PrNi2B2C (I4/mmm) / r²SCAN / K$_{0}$ 180 GPa
La2Ni4IrGe3 (P-4m2) / r²SCAN / K$_{0}$ 123 GPa
Y$_{6}$PdS$_{4}$ (Cmcm, #63) / r²SCAN / K$_{0}$ 85 GPa
Ti$_{3}$Ni$_{7}$As$_{4}$ (C2/m, #12) / r²SCAN / K$_{0}$ 182 GPa